DFT results

- Si-O• defect near the SiO2/Si(001) interface in interface model 3, 5.3 Å into the amorphous SiO2 from interface 1, total charge 0, reaction: O-H + H′2 → O-H′ + HH′: r2SCAN+rVV10 + transition-state theory with a kT/h prefactor (remark: one path at one site in one model; the products have a lower arrangement; the same calculation in HSE06 missed its lab check) log10(k_rev/s⁻¹) with zero-point energy correction at 125 °C -22.1, log10(k_rev/s⁻¹) with zero-point energy correction at 400 °C -7.6
- O vacancy near the interface of SiO2 on Si0.75Ge0.25(001) strained to Si, 0.9 Å into the Si0.75Ge0.25 from interface 1, total charge 0, reaction: Si-Si + H2O → Si-OH + H-Si: r2SCAN+rVV10 + transition-state theory with a kT/h prefactor (remark: one path at one site in one model; the bonds that change differ from those named; not checked against measurements) log10(k_rev/s⁻¹) with zero-point energy correction at 125 °C -6.3, log10(k_rev/s⁻¹) with zero-point energy correction at 400 °C 1.8